DFT results

Within rev-vdW-DF2, B in place of one Si atom 2.6 Å below the Si/Ti-terminated Ti5Si3(0001) surface (remark: this method missed its lab check on pure metals) is found to have a substitutional incorporation energy (B source: gaseous BH<sub>3</sub> minus 3/2 H<sub>2</sub>, Si sink: crystalline Si) of 0.07 eV and a segregation energy ΔE<sub>seg</sub> referenced to a like site 5.1 Å beneath the surface (negative values favour this site) of -0.03 eV.
Within rev-vdW-DF2, one fluorine atom replacing a host atom 2.0 Å beneath the (111) face of ferromagnetic nickel (remark: this method missed its lab check on pure metals) is found to have a ΔE<sub>sub</sub> for μ(F) = E(HF gas) − ½ E(H<sub>2</sub> gas) and μ(Ni) = E(FM solid Ni) of 2.89 eV and a segregation energy ΔE<sub>seg</sub> referenced to a like site 4.0 Å beneath the surface (negative values favour this site) of -0.14 eV.
substitutional Hf at the Ni site 4.2 Å below the Al/Ni-terminated NiAl(110) surface was studied in BEEF-vdW on rescaled rev-vdW-DF2 geometries (remark: the same calculation in rev-vdW-DF2 missed its lab check on pure metals), where its E<sub>sub</sub> (Hf from Hf(s), Ni to FM Ni(s)) equals 2.42 eV.
Within rev-vdW-DF2, the hexagonal MoSi<sub>2</sub>(10-11) surface (Si-terminated) containing one F-on-Mo point defect at a depth of 2.4 Å (fluorine relaxes away from the ideal site) (remark: this method missed its lab check on pure metals; metastable, as the impurity lies over 1 eV lower away from the site) is found to have a F_Mo defect formation energy with chemical potentials fixed by gas-phase HF minus ½ H<sub>2</sub> for F and the elemental solid for Mo of 2.81 eV and a segregation energy ΔE<sub>seg</sub> referenced to a like site 4.6 Å beneath the surface (negative values favour this site) of -0.73 eV.
substitutional W at the Si site 1.9 Å below the Co/Si-terminated CoSi<sub>2</sub>(110) surface was studied in rev-vdW-DF2 (remark: this method missed its lab check on pure metals), where its E<sub>f</sub>(W_Si) with respect to solid W and Si equals 0.84 eV and its segregation energy ΔE<sub>seg</sub> referenced to a like site 3.8 Å beneath the surface (negative values favour this site) equals -0.18 eV.
Within RPBE on rescaled rev-vdW-DF2 geometries, stepped Ir(211) with one Ir atom at a depth of 4.6 Å replaced by C (carbon relaxes away from the ideal site) (remark: the same calculation in rev-vdW-DF2 missed its lab check on pure metals) is found to have a substitution energy of C for Ir (C referenced to gas-phase CH<sub>4</sub> minus 2 H<sub>2</sub>, Ir to solid Ir) of 4.32 eV.
Within BEEF-vdW on rescaled rev-vdW-DF2 geometries, one F dopant at a first-layer Rh lattice site of the Rh(111) slab (fluorine relaxes away from the ideal site) (remark: the same calculation in rev-vdW-DF2 missed its lab check on pure metals) is found to have a F_Rh defect formation energy with chemical potentials fixed by gas-phase HF minus ½ H<sub>2</sub> for F and the elemental solid for Rh of 1.01 eV and a segregation energy ΔE<sub>seg</sub> referenced to a like site 4.3 Å beneath the surface (negative values favour this site) of -2.66 eV.
one tungsten atom incorporated at the ruthenium lattice site 0.2 Å below the ruthenium/silicon-terminated (110) surface of RuSi with the CsCl-type structure was studied in BEEF-vdW on rescaled rev-vdW-DF2 geometries (remark: the same calculation in rev-vdW-DF2 missed its lab check on pure metals), where its E<sub>f</sub>(W_Ru) with respect to solid W and Ru equals 1.72 eV and its segregation energy ΔE<sub>seg</sub> referenced to a like site 4.2 Å beneath the surface (negative values favour this site) equals -0.07 eV.
Mo in place of one Nb atom 2.2 Å below the Nb(110) surface was studied in BEEF-vdW on rescaled rev-vdW-DF2 geometries (remark: the same calculation in rev-vdW-DF2 missed its lab check on pure metals), where its E<sub>f</sub>(Mo_Nb) with respect to solid Mo and Nb equals -0.18 eV and its segregation energy ΔE<sub>seg</sub> referenced to a like site 4.6 Å beneath the surface (negative values favour this site) equals 0.08 eV.
Within rev-vdW-DF2, one As dopant at a first-layer Mo lattice site of the Mo(111) slab (remark: this method missed its lab check on pure metals) is found to have a substitutional incorporation energy (As source: gaseous AsH<sub>3</sub> minus 3/2 H<sub>2</sub>, Mo sink: crystalline Mo) of -3.02 eV and a segregation energy ΔE<sub>seg</sub> referenced to a like site 5.2 Å beneath the surface (negative values favour this site) of -2.86 eV.
O-substituted IrSi(011) (Si-terminated, one Si → O, site depth 1.5 Å) (shortest axis b, longest axis c, oxygen relaxes out of the lattice site) was studied in rev-vdW-DF2 (remark: this method missed its lab check on pure metals; metastable, as the impurity lies lower away from the site), where its substitution energy of O for Si (O referenced to gas-phase H<sub>2</sub>O minus H<sub>2</sub>, Si to solid Si) equals 3.47 eV and its segregation energy ΔE<sub>seg</sub> referenced to a like site 4.5 Å beneath the surface (negative values favour this site) equals -1.28 eV.
B_Si in RhSi(011) (MnP type, Si termination, depth 4.2 Å) (unit cell with b < a < c) was studied in BEEF-vdW on rescaled rev-vdW-DF2 geometries (remark: the same calculation in rev-vdW-DF2 missed its lab check on pure metals), where its substitutional incorporation energy (B source: gaseous BH<sub>3</sub> minus 3/2 H<sub>2</sub>, Si sink: crystalline Si) equals 0.99 eV.
Within RPBE on rescaled rev-vdW-DF2 geometries, Pt_Si in WSi<sub>2</sub>(112) (tetragonal phase, Si termination, depth 0.5 Å) (remark: the same calculation in rev-vdW-DF2 missed its lab check on pure metals) is found to have an E<sub>f</sub>(Pt_Si) with respect to solid Pt and Si of -0.64 eV and a segregation energy ΔE<sub>seg</sub> referenced to a like site 4.4 Å beneath the surface (negative values favour this site) of -2.49 eV.
Within RPBE on rescaled rev-vdW-DF2 geometries, substitutional O at a top-layer Ru site of Al/Ru-terminated RuAl(110) (oxygen relaxes away from the ideal site) (remark: the same calculation in rev-vdW-DF2 missed its lab check on pure metals; metastable, as the impurity lies lower away from the site) is found to have a substitution energy of O for Ru (O referenced to gas-phase H<sub>2</sub>O minus H<sub>2</sub>, Ru to solid Ru) of 0.33 eV and a segregation energy ΔE<sub>seg</sub> referenced to a like site 4.2 Å beneath the surface (negative values favour this site) of -2.52 eV.
Within rev-vdW-DF2, the θ-CuAl<sub>2</sub>(001) slab with one B atom substituted at the Cu site 3.5 Å below its Al-terminated surface (remark: this method missed its lab check on pure metals) is found to have a substitutional incorporation energy (B source: gaseous BH<sub>3</sub> minus 3/2 H<sub>2</sub>, Cu sink: crystalline Cu) of 0.46 eV.
B in place of one Ni atom 4.4 Å below the Ni-terminated δ-Ni2Si(100) surface (axes b < a < c) was studied in BEEF-vdW on rescaled rev-vdW-DF2 geometries (remark: the same calculation in rev-vdW-DF2 missed its lab check on pure metals; the clean slab may be magnetic), where its reaction energy for substituting B for Ni, consuming BH<sub>3</sub>(g) and releasing 3/2 H<sub>2</sub>(g) and ferromagnetic Ni(s) equals 1.81 eV.
Within rev-vdW-DF2, stepped Ru(10-15) with one Ru atom at a depth of 0.8 Å replaced by Ta (remark: this method missed its lab check on pure metals) is found to have an E<sub>f</sub>(Ta_Ru) with respect to solid Ta and Ru of -1.13 eV and a segregation energy ΔE<sub>seg</sub> referenced to a like site 3.9 Å beneath the surface (negative values favour this site) of -0.26 eV.
the Mo_Al defect 2.2 Å beneath the Al/Rh-terminated (110) surface of RhAl was studied in r2SCAN+rVV10 on rescaled rev-vdW-DF2 geometries (remark: the same calculation in rev-vdW-DF2 missed its lab check on pure metals), where its E<sub>f</sub>(Mo_Al) with respect to solid Mo and Al equals 3.06 eV and its segregation energy ΔE<sub>seg</sub> referenced to a like site 4.3 Å beneath the surface (negative values favour this site) equals -0.68 eV.
Sb_Si in TiSi<sub>2</sub>(111) (C54 phase, Si termination, depth 3.1 Å) (crystal axes a, b, c in order of increasing length) was studied in RPBE on rescaled rev-vdW-DF2 geometries (remark: the same calculation in rev-vdW-DF2 missed its lab check on pure metals; the clean surface is partly reconstructed), where its substitutional incorporation energy (Sb source: gaseous SbH<sub>3</sub> minus 3/2 H<sub>2</sub>, Si sink: crystalline Si) equals 0.22 eV and its segregation energy ΔE<sub>seg</sub> referenced to a like site 4.4 Å beneath the surface (negative values favour this site) equals -0.03 eV.
the Zn_Ni defect 1.7 Å beneath the Ni/Si-terminated (111) surface of NiSi (unit cell with b < a < c) was studied in r2SCAN+rVV10 on rescaled rev-vdW-DF2 geometries (remark: the same calculation in rev-vdW-DF2 missed its lab check on pure metals; metastable, as the impurity lies lower away from the site), where its E<sub>sub</sub> (Zn from Zn(s), Ni to FM Ni(s)) equals 1.74 eV and its segregation energy ΔE<sub>seg</sub> referenced to a like site 4.0 Å beneath the surface (negative values favour this site) equals -0.35 eV.
one Sn atom filling a single Ta vacancy 4.2 Å beneath the Si-terminated (10-12) facet of TaSi<sub>2</sub> was studied in r2SCAN+rVV10 on rescaled rev-vdW-DF2 geometries (remark: the same calculation in rev-vdW-DF2 missed its lab check on pure metals; metastable, as a structure with a displaced host atom lies lower), where its energy change on replacing one tantalum atom with tin (source: solid α-tin, sink: solid tantalum) equals 5.23 eV.
Si_Mo in Mo<sub>3</sub>Si(110) (Si termination, depth 4.1 Å) was studied in r2SCAN+rVV10 on rescaled rev-vdW-DF2 geometries (remark: the same calculation in rev-vdW-DF2 missed its lab check on pure metals), where its E<sub>f</sub>(Si_Mo) with respect to solid Si and Mo equals 1.16 eV.
Ti in place of one Si atom in the top plane of the Si-terminated NbSi2(10-12) surface was studied in BEEF-vdW on rescaled rev-vdW-DF2 geometries (remark: the same calculation in rev-vdW-DF2 missed its lab check on pure metals), where its E<sub>f</sub>(Ti_Si) with respect to solid Ti and Si equals 1.16 eV and its segregation energy ΔE<sub>seg</sub> referenced to a like site 4.1 Å beneath the surface (negative values favour this site) equals 0.16 eV.
Ta-site Cu in amorphous Ta<sub>4</sub>N (averaged over sites) was studied in r2SCAN meta-GGA (remark: not checked against measurements; a learned potential made the glass), where its ΔE<sub>sub</sub>, reference: bulk Cu, bulk Ta equals 1.04 eV.
the Ti_Co defect 0.1 Å beneath the Co/Si-terminated (100) surface of CoSi was studied in BEEF-vdW on rescaled rev-vdW-DF2 geometries (remark: the same calculation in rev-vdW-DF2 missed its lab check on pure metals; the clean slab may be magnetic), where its E<sub>sub</sub> (Ti from Ti(s), Co to FM Co(s)) equals 0.35 eV.
substitutional Ru at the Sc site 4.9 Å below the Al/Sc-terminated Al<sub>3</sub>Sc(111) surface was studied in RPBE on rescaled rev-vdW-DF2 geometries (remark: the same calculation in rev-vdW-DF2 missed its lab check on pure metals), where its E<sub>f</sub>(Ru_Sc) with respect to solid Ru and Sc equals 1.38 eV.
the Ni_Al defect 2.4 Å below the Al(111) surface was studied in BEEF-vdW on rescaled rev-vdW-DF2 geometries (remark: the same calculation in rev-vdW-DF2 missed its lab check on pure metals), where its E<sub>f</sub>(Ni_Al) referenced to solid Al and FM bulk Ni equals -0.74 eV and its segregation energy ΔE<sub>seg</sub> referenced to a like site 4.7 Å beneath the surface (negative values favour this site) equals 0.06 eV.
Within BEEF-vdW on rescaled rev-vdW-DF2 geometries, O-substituted PtSi(011) (Si-terminated, one Si → O, site depth 3.1 Å) (shortest axis b, longest axis c, oxygen relaxes out of the lattice site) (remark: the same calculation in rev-vdW-DF2 missed its lab check on pure metals; a whole plane shifted sideways, so it may depend on the slab's size) is found to have a substitution energy of O for Si (O referenced to gas-phase H<sub>2</sub>O minus H<sub>2</sub>, Si to solid Si) of 2.07 eV and a segregation energy ΔE<sub>seg</sub> referenced to a like site 5.1 Å beneath the surface (negative values favour this site) of -0.65 eV.
Within r2SCAN+rVV10 on rescaled rev-vdW-DF2 geometries, Pt-substituted Al<sub>3</sub>Ti(110) (Al-terminated, one Al → Pt, site depth 4.0 Å) (platinum relaxes away from the ideal site) (remark: the same calculation in rev-vdW-DF2 missed its lab check on pure metals) is found to have an E<sub>f</sub>(Pt_Al) with respect to solid Pt and Al of -0.03 eV.
Within RPBE on rescaled rev-vdW-DF2 geometries, Ge-substituted ScSi(010) (Sc-terminated, one Sc → Ge, site depth 4.8 Å) (axes c < a < b) (remark: the same calculation in rev-vdW-DF2 missed its lab check on pure metals; run without spin, though it may be magnetic) is found to have an E<sub>f</sub>(Ge_Sc) with respect to solid Ge and Sc of 3.03 eV.
one Ti dopant at a first-layer W lattice site of the W(100) slab was studied in BEEF-vdW on rescaled rev-vdW-DF2 geometries (remark: the same calculation in rev-vdW-DF2 missed its lab check on pure metals), where its E<sub>f</sub>(Ti_W) with respect to solid Ti and W equals -1.33 eV and its segregation energy ΔE<sub>seg</sub> referenced to a like site 4.6 Å beneath the surface (negative values favour this site) equals -0.90 eV.
Within r2SCAN+rVV10 on rescaled rev-vdW-DF2 geometries, the As_Si defect 0.7 Å beneath the Si/Ti-terminated (210) surface of TiSi (axes b < c < a) (remark: the same calculation in rev-vdW-DF2 missed its lab check on pure metals) is found to have a substitutional incorporation energy (As source: gaseous AsH<sub>3</sub> minus 3/2 H<sub>2</sub>, Si sink: crystalline Si) of -1.01 eV and a segregation energy ΔE<sub>seg</sub> referenced to a like site 5.0 Å beneath the surface (negative values favour this site) of -0.58 eV.